DFT results

* amorphous Ga2O3, Ga atom (bonded to 4 O at 1.82 to 1.87 Å) (the higher in coupling of 2 such), defect-free, quenched sample 8: r2SCAN (remark: such values missed their lab check; a learned potential made the glass; the sign means little, as η is near 1) NQCC C_Q for Ga-71 20.1 MHz, EFG asymmetry parameter η 0.93
* a-GaZnO (Ga:Zn = 5:1), Ga atom (bonded to 4 O; 2.45 Å from the defect) at interstitial H (charge -1; as H on metal; nearest metals Ga at 1.5 Å, Ga at 2.5 Å, Ga at 2.8 Å, Ga at 2.9 Å and Ga at 2.9 Å): LAK on r²SCAN geometries (remark: such values missed their lab check; a learned potential made the glass; usually not the lowest form at this charge; includes a lasting rearrangement of the glass) NQCC C_Q for Ga-71 -20.7 MHz
* amorphous In-Ga oxide (In:Ga = 1:5), Ga atom (bonded to 5 O at 1.88 to 2.01 Å), defect-free, quenched sample 5: HSE06 on r²SCAN geometries (remark: such values missed their lab check; a learned potential made the glass) NQCC C_Q for Ga-71 13.1 MHz
* a-GaZnO (Ga:Zn = 2:1), Ga atom (neighbours O at 1.87, 1.90, 1.92, 1.95 and 2.09 Å; nearest metal Ga at 2.94 Å; 2.3 Å from the defect) at interstitial H (charge +1; as a hydroxyl; nearest metals Ga at 2.3 Å, Zn at 2.5 Å, Zn at 2.5 Å, Ga at 2.9 Å and Ga at 3.1 Å): r2SCAN (remark: such values missed their lab check; a learned potential made the glass) NQCC C_Q for Ga-71 32.5 MHz, EFG asymmetry parameter η 0.43
* amorphous 3:2:1 indium-gallium-zinc oxide, Ga atom (bonded to 4 O; 3.58 Å from the defect) at an O vacancy (charge +2; the missing O was bonded to 2 In, 1 Ga and 1 Zn; nearest metals In at 2.3 Å, In at 2.3 Å, Ga at 2.3 Å, Zn at 2.4 Å and Ga at 3.6 Å): HSE06 on r²SCAN geometries (remark: such values missed their lab check; a learned potential made the glass; includes a lasting rearrangement of the glass) NQCC C_Q for Ga-71 26.3 MHz
* a-InGaO (In:Ga = 1:2), Ga atom (bonded to 4 O; 3.62 Å from the defect) at interstitial H (charge +1; as a hydroxyl; nearest metals Ga at 2.4 Å, Ga at 2.5 Å, In at 3.0 Å, Ga at 3.2 Å and Ga at 3.3 Å): HSE06 on r²SCAN geometries (remark: such values missed their lab check; a learned potential made the glass; includes a lasting rearrangement of the glass) NQCC C_Q for Ga-71 16.6 MHz
* amorphous In-Ga-Zn oxide (In:Ga:Zn = 1:4:1), Ga atom (bonded to 4 O at 1.79 to 1.96 Å), defect-free, quenched sample 7: r2SCAN (remark: such values missed their lab check; a learned potential made the glass) NQCC C_Q for Ga-71 29.1 MHz, EFG asymmetry parameter η 0.55
* amorphous In-Ga-Zn oxide (In:Ga:Zn = 1:2:1), Ga atom (bonded to 4 O; 3.53 Å from the defect) at an O vacancy holding one H (charge -1; as H on metal; the missing O was bonded to 2 In and 1 Ga; nearest metals Zn at 1.6 Å, Ga at 1.7 Å, In at 2.3 Å, In at 2.5 Å and In at 3.7 Å): HSE06 on r²SCAN geometries (remark: such values missed their lab check; a learned potential made the glass; metals trap two of the electrons, and in HSE06 such forms are almost never as stable as charge +1) NQCC C_Q for Ga-71 12.2 MHz